Co3AgCu4 (Cm) (+3.38% shear strain between [100] and [010]) was studied in HSE06, where its calculated band gap equals 0.00 eV.
θ-Al2O3 (C2/m) was studied in LDA, where its calculated band gap equals 4.70 eV. In experiments on it, the band gap is 7.4 eV (θ).
rhombohedral Pd3Se2 (R32) was studied in optB86b-vdW, where its calculated band gap equals 0.00 eV.
Within r2SCAN, orthorhombic Ni4Zr2HfGe4 (Immm) (under uniaxial strain of +0.5% in the [100] direction) is found to have a calculated band gap of 0.00 eV.
cubic AgScCs2Br6 (Fm-3m) was studied in HSE06, where its calculated band gap equals 4.16 eV.
hcp Ru (P63/mmc) was studied in HSE12s, where its calculated band gap equals 0.00 eV. Measurements on it find a band gap of 0 eV (hexagonal, a metal, no gap).
MgCdZnSe2S (P1) was studied in PBE0-1/3, where its calculated band gap equals 3.71 eV.
zinc-blende MgSe (F-43m) ((001)-plane biaxial strain: +3%, cell clamped out of plane) was studied in mBJ, where its calculated band gap equals 3.70 eV. As measured, unstrained MgSe (zincblende, F-43m) has a band gap of 4.0 eV.